Simulation summary

With DFT-PBE, we obtain for the neutral Zn vacancy (V_Zn) (next to 3 S and 1 Se) in Zn3SSeTe in P3m1, no. 156 (36-atom cell, from the pure elements) a formation energy of 3.10 eV.

In experiments on AgBr (Fm-3m), the electron affinity is 3.5 eV. Calculations on the (001) facet of bromargyrite (AgBr) (8.8 Å film) with DFT-PBE yield an electron affinity χ of 4.57 eV.